DFT results

Task: estimate the PBEsol result for the (110) face of Sc$_4$Te$_4$Se (#12) (15.1 Å thin film).
Answer: calculated electronic band gap 0.0 eV

Task: estimate the optB86b-vdW result for the (001) face of intermetallic Ir$_2$Rh (#141) (17.2 Å thin film).
Answer: calculated electronic band gap 0.0 eV

Task: estimate the HISS result for SnGeSeTe (R3m).
Answer: calculated electronic band gap 0.5 eV

Q: What does r²SCAN give for a (111) film of Ir3Rh (about 9 Å thick)?
A: The calculated electronic band gap is 0.0 eV.

Q: What does HSE06 give for the (110) surface of PtAg2Cu3 (Pmmm) (8.8 Å film)?
A: The calculated electronic band gap is 0.0 eV.

Task: estimate the HSE06 result for the (10-10) face of hafnium iridium gallium germanide Hf$_3$Ir$_3$GaGe$_2$ (#189) (11.3 Å thin film).
Answer: calculated electronic band gap 0.0 eV

Q: What does HSE06 give for the (100) face of Ba$_2$CdAsBi (#36) (9.4 Å thin film)?
A: The calculated electronic band gap is 0.7 eV.

Task: estimate the r²SCAN result for MgZrSb2 (P-3m1).
Answer: calculated electronic band gap 0.0 eV

Task: estimate the HSE06 result for a (110) surface slab of intermetallic MgZrAg (thickness t ≈ 12 Å (ordered-cell indices), Zn substitution at the outermost Ag sites).
Answer: calculated electronic band gap 0.0 eV

Task: estimate the HSE06 result for the (10-10) face of intermetallic Mg$_3$Pd$_2$Ag$_3$ (#189) (12.6 Å thin film).
Answer: calculated electronic band gap 0.0 eV

Q: What does PBEsol+DMFT give for V2CoNi5 (I4/mmm)?
A: The calculated electronic band gap is 0.0 eV.

Task: estimate the r²SCAN result for the strontium iridium copper oxide SrIrCuO$_5$ (#15).
Answer: calculated electronic band gap 0.0 eV

Q: What does PBEsol give for the sodium erbium oxide NaErO$_2$ (#166)?
A: The calculated electronic band gap is 0.4 eV.

Q: What does M06-SX give for ZnCd5Se3TeS2 (Pm)?
A: The calculated electronic band gap is 1.4 eV.

Q: What does MS1 give for ordered Rb$_2$K$_{0.5}$Na$_{0.5}$As (#187)?
A: The calculated electronic band gap is 0.3 eV.

Task: estimate the HSE06 result for the (11-20) surface of ZnAl4As4Se (R3m) (8.0 Å film).
Answer: calculated electronic band gap 2.0 eV

Task: estimate the r²SCAN result for the (110) face of lanthanum rhodium palladium germanide La$_2$RhPdGe$_4$ (#38) (4.6 Å thin film).
Answer: calculated electronic band gap 0.0 eV

Q: What does HSEsol+SOC give for a (001) surface slab of rubidium sodium magnesium oxide RbNaMgO$_2$ (with a thickness of about 9 Å, orientation given in the ordered crystal's own axes)?
A: The calculated electronic band gap is 2.9 eV.

Task: estimate the TM result for alpha-PbO$_2$.
Answer: calculated electronic band gap 0.0 eV
Measurements on PbO2 (β, P42/mnm) find an optical gap of 1.7 eV.

Q: What does HISS give for the gadolinium rhodium silicide GdRhSi (#62)?
A: The calculated electronic band gap is 0.0 eV.

Q: What does HSE06 give for the (10-10) face of intermetallic Y$_4$AuCu$_2$Zn (#166) (7.1 Å thin film)?
A: The calculated electronic band gap is 0.0 eV.

Task: estimate the sX-LDA result for the (100) face of KGeF$_3$ (#11) (13.5 Å thin film).
Answer: calculated electronic band gap 4.4 eV

Task: estimate the HSE06 result for ordered In$_{0.75}$Al$_{0.25}$As$_{0.75}$P$_{0.25}$ (#123).
Answer: calculated electronic band gap 0.0 eV

Task: estimate the r²SCAN result for TiPSe (#71).
Answer: calculated electronic band gap 0.0 eV

Task: estimate the HSE06 result for the (110) face of intermetallic Zr$_4$AgZn (#123) (6.9 Å thin film).
Answer: calculated electronic band gap 0.0 eV

Q: What does PBEsol give for the (110) surface of Ba2AuSb (Fm-3m) (11.5 Å film)?
A: The calculated electronic band gap is 0.5 eV.

Q: What does HSE06 give for the (100) face of intermetallic LaAu$_2$ZnAl (#119) (4.2 Å thin film)?
A: The calculated electronic band gap is 0.0 eV.

Q: What does PBEsol+D3 give for a free-standing 2D crystal of orthorhombic SiAs$_2$ (1 monolayer)?
A: The calculated electronic band gap is 1.4 eV.

Q: What does r²SCAN give for the (11-20) face of SnHf$_4$C$_2$Se (#187) (6.7 Å thin film)?
A: The calculated electronic band gap is 0.0 eV.

Q: What does HISS give for the (001) face of IrCs$_2$OCl$_5$ (#63) (17.3 Å thin film)?
A: The calculated electronic band gap is 3.4 eV.

Q: What does HSE06 give for the (100) surface of Pt8PdCu2 (C2/m) (13.4 Å film)?
A: The calculated electronic band gap is 0.0 eV.

Q: What does HSE06 give for a (10-10) surface slab of intermetallic Ag$_5$Al (~9 Å slab cut parallel to the {11-20} planes of the hexagonal parent structure)?
A: The calculated electronic band gap is 0.0 eV.